Calculated properties

[RPBE] single Cr atom adsorbed on Pt(111) (remark: the same calculation in r2SCAN+rVV10 missed its lab check on metal adatoms): adatom adsorption energy, E_ads = E(slab+atom) − E(slab) − E(atom) = -3.107 eV